Simulation summary

Within r²SCAN+rVV10 with PBEsol's Born charges and ε∞, a rock-salt BaO supercell with 2 of its 16 Ba atoms replaced by Mg (one special quasirandom structure, relaxed to σ = 0, space group Cm, pseudocubic a ≤ b ≤ c, single-domain, T = 0 K, constant strain) (remark: not checked against measurements) is found to have a permittivity between fields of ±1 MV/cm (along b) of 26.7, a polarization induced by 1 MV/cm (along b, in the stiffer sense) of 2.24 μC/cm², an energy density stored at 1 MV/cm (along b, in the stiffer sense) of 1.11 J/cm³, a polarization induced by 1 MV/cm (along b, in the softer sense) of 2.30 μC/cm² and an energy density stored at 1 MV/cm (along b, in the softer sense) of 1.15 J/cm³. perovskite BaTiO3 with 4 K for Ba and 4 Nb for Ti per 8 formula units (one quasi-random supercell, σ = 0, SG Cc, pseudocubic setting a ≤ b ≤ c, one domain, 0 K, clamped (constant strain)) was studied in LDA (remark: the same calculation in r2SCAN+rVV10 missed its lab check; the field probably drives it into or near another form; the cell is polar, so this may be a frozen ferroelectric's response), where its permittivity between fields of ±1 MV/cm (along c) equals 129, its polarization induced by 1 MV/cm (along c, in the stiffer sense) equals 6.59 μC/cm², its energy density stored at 1 MV/cm (along c, in the stiffer sense) equals 2.99 J/cm³, its polarization induced by 1 MV/cm (along c, in the softer sense) equals 16.02 μC/cm² and its energy density stored at 1 MV/cm (along c, in the softer sense) equals 7.93 J/cm³. Within LDA, a (100) superlattice of anatase TiO2 and SnO2 (2 and 2 cation planes in turn, stress-free, space group Pmna, the ideal anatase cell's axes, single domain at 0 K and fixed strain) (remark: the same calculation in r2SCAN+rVV10 missed its lab check) is found to have a permittivity between fields of ±1 MV/cm (normal to the layers) of 17.5, a polarization induced by 1 MV/cm (normal to the layers) of 1.46 μC/cm² and an energy density stored at 1 MV/cm (normal to the layers) of 0.73 J/cm³. Within r²SCAN+rVV10 with PBEsol's Born charges and ε∞, the Ruddlesden-Popper phase Sr4Ti3O10 ((001) film clamped to the lattice of LaNiO3, space group Cmce, the ideal Ruddlesden-Popper cell's axes a ≤ b, single domain at 0 K and fixed strain) (remark: this method missed its lab check; the Ruddlesden-Popper cell can't hold tilts that may lower it) is found to have a permittivity between fields of ±1 MV/cm (normal to the film) of 53.1, a polarization induced by 1 MV/cm (normal to the film) of 4.62 μC/cm² and an energy density stored at 1 MV/cm (normal to the film) of 2.30 J/cm³. Within GGA-PBEsol, a perovskite SrZrO3/BaZrO3 (110) superlattice (1/1 cation-plane period, relaxed to zero stress, P42/nmc symmetry, pseudocubic axes a ≤ b, monodomain at 0 K with the strain fixed) (remark: not checked against measurements; functionals disagree on whether it's polar; its symmetry isn't settled) is found to have a permittivity between fields of ±1 MV/cm (normal to the layers) of 48.7, a polarization induced by 1 MV/cm (normal to the layers) of 4.22 μC/cm² and an energy density stored at 1 MV/cm (normal to the layers) of 2.09 J/cm³. Within GGA-PBEsol, BaTiO3 (perovskite, 8 f.u.) with In-for-Ti substitution (×1) and interstitial H (×1) (0 K clamped monodomain response, lowest-energy atomic arrangement found, zero-stress geometry in P1, axes a_pc ≤ b_pc ≤ c_pc) (remark: the same calculation in r2SCAN+rVV10 missed its lab check; seems to include a switch that may be irreversible; the cell is polar, so this may be a frozen ferroelectric's response) is found to have a permittivity between fields of ±1 MV/cm (along a) of 94.1, a polarization induced by 1 MV/cm (along a, in the stiffer sense) of 4.74 μC/cm², an energy density stored at 1 MV/cm (along a, in the stiffer sense) of 2.30 J/cm³, a polarization induced by 1 MV/cm (along a, in the softer sense) of 11.74 μC/cm² and an energy density stored at 1 MV/cm (along a, in the softer sense) of 4.46 J/cm³. NaTaO3 with the perovskite structure ((111) film biaxially strained by -2%, P21/c structure, pseudo-cubic cell with a ≤ b ≤ c, single domain, clamped at constant strain, 0 K) was studied in r²SCAN+rVV10 with PBEsol's Born charges and ε∞ (remark: this method missed its lab check; the soft mode is very sensitive to the pseudopotentials), where its permittivity between fields of ±1 MV/cm (normal to the film) equals 109, its polarization induced by 1 MV/cm (normal to the film) equals 9.54 μC/cm² and its energy density stored at 1 MV/cm (normal to the film) equals 4.72 J/cm³. Zr-site-substituted BaZrO3 in the perovskite structure (1 Ce per 8 f.u.) (zero-stress R-3 structure, a_pc ≤ b_pc ≤ c_pc, single domain, fixed strain, T = 0 K) was studied in GGA-PBEsol (remark: not checked against measurements), where its permittivity between fields of ±1 MV/cm (along c) equals 56.9, its polarization induced by 1 MV/cm (along c) equals 4.95 μC/cm² and its energy density stored at 1 MV/cm (along c) equals 2.46 J/cm³.